Crystal	Space group	Method	Result
barium strontium niobium oxide (BaSr2Nb3O9)	P4/mmm	SevenNet-0 (machine-learned potential)	Hill shear modulus 69.50 GPa; isotropic Young's modulus in the Voigt–Reuss–Hill (VRH) scheme 183.5 GPa; elastic constant C11 309.1 GPa; elastic constant C12 101.7 GPa; elastic constant C13 100.8 GPa; elastic constant C33 307.4 GPa
Zr6CAs5	C2/m	SevenNet-l3i5 (machine-learned potential)	Hill shear modulus 44.36 GPa; isotropic Young's modulus in the Voigt–Reuss–Hill (VRH) scheme 117.1 GPa
Al2As2InSb	Cm	MACE-MPA-0+D3(BJ) (machine-learned potential)	Hill shear modulus 26.80 GPa; isotropic Young's modulus in the Voigt–Reuss–Hill (VRH) scheme 70.82 GPa
indium gallium aluminum oxide (In2GaAlO4)	P-6m2	MACE-MPA-0 (machine-learned potential)	Hill shear modulus 64.50 GPa; isotropic Young's modulus in the Voigt–Reuss–Hill (VRH) scheme 166.3 GPa; elastic constant C11 243.5 GPa; elastic constant C12 98.59 GPa; elastic constant C13 35.12 GPa; elastic constant C33 360.5 GPa